Calculated properties

3C-GaP, point defect W_Ga, charge +1, spin 1, about Td symmetry, nucleus: W with 4 P at 2.36 Å, part of the defect and with the most spin; HSE06 (remark: transition-metal guests' couplings missed their lab check; much of the isotropic part may be the PAW potential's error; the PAW potential made test molecules' isotropic parts too large; the orbital term is left out, and may be large; the isotropic part lacks core polarization; in a test radical the isotropic part was over 25% off the all-electron value); isotropic hyperfine parameter a for ¹⁸³W: -55.5 MHz
4H-SiC in P63mc, C on Si's site next to a vacancy of Si, on the hexagonal site of Si and the quasi-cubic site of Si, net spin 2 μB at charge -2 and 1 μB at charge -3; HISS (remark: the spin is unsure; such values missed their lab check); emission linewidth at 0 K for hole capture by the -3 charge state: 0.43 eV